Calculated properties

[hybrid DFT (HSE06)] Al2BeLa2O7 (P-421m, no. 113): net magnetic moment μ = 0.00 μB per atom
[r²SCAN+D4] Hf3TeSe5 (P31m, no. 157): net magnetic moment μ = 0.00 μB per atom